Computed values

We ran r²SCAN+U on MnFe(PO₄)₂ (100) (No. 31) (2 O termination above MnFeP₂O₄, from the bulk band edges) and found that its electron affinity (EA) is 6.62 eV.
We ran DFT-HSE06 on olivine FePO₄ (010) (O termination above FePO₂, from the bulk band edges) and found that its electron affinity (EA) is 5.71 eV.
We ran DFT-r2SCAN on Y₂CrO₆ (110) (No. 15) (O (out of 4 O) termination above O, Cr, O, 3 O (out of 4 O) and Y, from the bulk band edges) and found that its electron affinity (EA) is 6.09 eV.
We ran DFT-HSE06 on Zn₂SiO₄ phase II (110) (O termination above O and Zn, from the bulk band edges) and found that its electron affinity (EA) is 4.90 eV.